DFT results

r2SCAN meta-GGA predicts that Zr4CN3 (Pm-3m) has a θD^el of 695.6 K.

MACE-MPA-0+D3(BJ) (machine-learned potential) gives In3NPAs (Cm) a θD^el of 254.1 K.

DFT (PBEsol) gives ordered GeTe0.25Se0.75 (R3m) a θD^el of 265.0 K.

PET-MAD-S 1.6 (machine-learned potential) gives intermetallic LiZn5 (P-62m) a θD^el of 345.3 K.

MACE-MPA-0 (machine-learned potential) gives Sc2Al5InO12 (R3) a θD^el of 737.4 K.

DFT (PBE) gives MnIrB4 (Pmm2) a θD^el of 650.9 K.

DFT (PBEsol) predicts that rubidium potassium tantalum oxide (Rb2KTaO8) (I-42m) has a θD^el of 229.2 K.

DFT (PBEsol) predicts that scandium indium gallium nitride (Sc3InGa2N6) (Cm) has a θD^el of 644.8 K and a hole effective mass (harmonic mean over directions) of 0.596 m0.

MACE-MPA-0 (machine-learned potential) gives aluminum indium gallium oxide (AlIn2GaO6) (R3) a θD^el of 533.4 K.

MACE-MPA-0 (machine-learned potential) gives In3GaAl2As2Sb4 (C2) a θD^el of 183.4 K.

DFT (PBE) gives ordered Mg0.8Cd0.2Se (R3m) a θD^el of 231.8 K.

DFT (PBE) gives TaVC (P3m1) a θD^el of 481.6 K.

PET-MAD-S 1.6 (machine-learned potential) predicts that ordered ZnS0.8Se0.2 (Imm2) has a θD^el of 336.8 K.

SevenNet-l3i5+D3(BJ) (machine-learned potential) gives GaAl3In2Y2O12 (R3) a θD^el of 545.9 K.

PET-OMAD-S (machine-learned potential) gives SnSiGe2 (Cm) a θD^el of 287.7 K.

MACE-MPA-0 (machine-learned potential) predicts that Ba2ZrRuO6 (Fm-3m) has a θD^el of 482.1 K.

DFT (PBE) gives hafnium tungsten nitride (HfWN2) (P-6m2) a θD^el of 480.8 K.

PET-OMat-S (machine-learned potential) predicts that MnCo3 (Pm-3m) has a θD^el of 585.8 K.

SevenNet-l3i5 (machine-learned potential) predicts that cadmium titanium tin oxide (Cd2TiSnO6) (R3) has a θD^el of 357.0 K.

DFT (PBEsol) gives niobium tungsten silicide (NbWSi4) (Cmmm) a θD^el of 634.2 K.

CHGNet 0.3.0 (machine-learned potential) predicts that InAlN2 (Pmn21) has a θD^el of 440.7 K.

PET-OMAD-S (machine-learned potential) gives molybdenum tungsten oxide (MoW2O9) (P-3m1) a θD^el of 614.1 K.

SevenNet-0 (machine-learned potential) gives In2CdMg2SiO8 (Cm) a θD^el of 411.7 K.

DFT (PBE) predicts that BaCaSn2O6 (Fm-3m) has a θD^el of 521.1 K.

SevenNet-l3i5 (machine-learned potential) gives SnGeSiN4 (P21/m) a θD^el of 475.4 K.

revPBE+D3(BJ) gives cesium potassium cadmium chloride (CsKCd2Cl6) (Fm-3m) a θD^el of 230.1 K.

MACE-MPA-0 (machine-learned potential) predicts that B4Ge (Cm) has a θD^el of 696.7 K.

PET-OMAD-S (machine-learned potential) predicts that GaAlNP (Pmc21) has a θD^el of 554.8 K.

SevenNet-0+D3(BJ) (machine-learned potential) predicts that Al4In4ScY3N12 (P3m1) has a θD^el of 504.3 K.

PET-OMat-S (machine-learned potential) predicts that ordered Zn0.75Cd0.25Te (P-43m) has a θD^el of 193.5 K.

MACE-MPA-0 (machine-learned potential) predicts that Sc2TaNbO8 (C222) has a θD^el of 438.5 K.

MACE-MPA-0 (machine-learned potential) gives InLiRbCsCl6 (F-43m) a θD^el of 172.0 K.